We ran r2SCAN on the (001) surface of monoclinic NaSr2OsO6 (#14) (top layer 2 O, then NaOs) and found that its work function φ is 4.80 eV.
When the (010) surface of Li2Nd2Si3 (Cmcm) (ending in half a plane of Nd over 2 Li) is calculated with r2SCAN, the work function φ is 2.79 eV.
We ran r2SCAN on the (110) surface of tetragonal Zr2Co (#140) (top layer Zr, then 2 Co) and found that its work function φ is 3.33 eV.
When the (010) surface of orthorhombic Y3Co2 (#58) (top layer Co, then Y) is calculated with r2SCAN, the work function φ is 3.52 eV.
We ran r2SCAN on the (01-12) surface of rhombohedral Ta4C3 (#160) (top layer Ta, then Ta and 2 C) and found that its work function φ is 4.30 eV.
When the (001) surface of monoclinic SrZn2Sn2 (#11) (top layer Zn, then 2 Sn) is calculated with r2SCAN, the work function φ is 3.57 eV.
We ran r2SCAN on the (10-14) surface of Zr2NiP2 (P63/mmc) (ending in P over Zr) and found that its work function φ is 3.96 eV.
We ran r2SCAN on the (11-21) surface of ZrPtAl (P-62m) (ending in PtAl over Zr) and found that its work function φ is 4.33 eV.
When the (001) surface of orthorhombic CaMgAu (#62) (top layer Ca, then Au) is calculated with r2SCAN, the work function φ is 2.82 eV.
When the (100) surface of Y2Ru2Si2C (C2/m) (ending in C over Y) is calculated with r2SCAN, the work function φ is 3.22 eV.
We ran r2SCAN on the (100) surface of Ta (P-421m) (ending in Ta over 2 Ta) and found that its work function φ is 3.92 eV. Experiment gives Ta (Im-3m) a work function of 4.1 eV (single crystal, (100) face, recommended from several methods).
When the (001) surface of Sr2ZnRuO6 (C2/m) (ending in half a plane of Zn over O) is calculated with r2SCAN, the work function φ is 4.38 eV.
We ran r2SCAN on the (100) surface of orthorhombic Eu2Ge (#62) (top layer Eu, then Eu) and found that its work function φ is 2.53 eV.
When the (001) surface of orthorhombic TiRu7O16 (#71) (top layer TiRuO4, then Ru2O4) is calculated with r2SCAN, the work function φ is 4.63 eV.
We ran r2SCAN on the (001) surface of monoclinic YMg11Pd (#12) (top layer half a layer of MgPd, then 2 Mg) and found that its work function φ is 3.53 eV.
We ran r2SCAN on the (010) surface of orthorhombic MgRhCuAu (#47) (top layer MgAu, then RhCu) and found that its work function φ is 3.99 eV.
When the (101) surface of tetragonal EuRu2Si2 (#139) (top layer Ru, then Si) is calculated with r2SCAN, the work function φ is 4.45 eV.
We ran r2SCAN on the (111) surface of cubic HoCu4In (#216) (top layer 3 Cu, then Ho) and found that its work function φ is 4.92 eV.
We ran r2SCAN on the (11-21) surface of hexagonal LaPt2B (#180) (top layer B, then Pt) and found that its work function φ is 3.47 eV.
When the (010) surface of triclinic Ge5Si11 (#1) (top layer Ge, then Si and Ge) is calculated with r2SCAN, the work function φ is 4.83 eV.
When the (001) surface of orthorhombic V3SiC (#62) (top layer V, then C, V and V) is calculated with r2SCAN, the work function φ is 4.01 eV.
We ran r2SCAN on the (110) surface of tetragonal Zr2Cu (top layer Zr2Cu, then Zr2Cu) and found that its work function φ is 3.84 eV.
When the (001) surface of TiCuSi (Pnma) (ending in Ti over Si) is calculated with r2SCAN, the work function φ is 3.89 eV.
When the (01-12) surface of LaY2Cu2Al7 (R-3m) (ending in CuAl2 over Y) is calculated with r2SCAN, the work function φ is 3.79 eV.
We ran r2SCAN on the (001) surface of Cu3AsSe2S2 (Fmm2) (ending in half a plane of Se over 2 Cu) and found that its work function φ is 5.34 eV.
When the (101) surface of B19 TiAu martensite (top layer half a layer of Au, then Ti) is calculated with r2SCAN, the work function φ is 4.14 eV.
When the (100) surface of monoclinic In2Cr3O8 (#12) (top layer In, then 2 O) is calculated with r2SCAN, the work function φ is 4.57 eV.
We ran r2SCAN on the (101) surface of tetragonal Ta3Pd2 (#139) (top layer Pd, then Ta and Ta) and found that its work function φ is 4.23 eV.
When the (01-12) surface of ternary skutterudite Rh2Ge3Se3 (R-3) (ending in 2 Ge over 2 Se) is calculated with r2SCAN, the work function φ is 4.69 eV.
We ran r2SCAN on the (100) surface of cubic UMn2 (#227) (top layer 2 Mn, then U) and found that its work function φ is 3.38 eV.
We ran r2SCAN on the (112) surface of orthorhombic WMoFeB2 (#44) (top layer B, then W) and found that its work function φ is 4.90 eV.
We ran r2SCAN on the (0001) surface of trigonal Fe2Al (#164) (top layer Fe, then Fe) and found that its work function φ is 3.96 eV.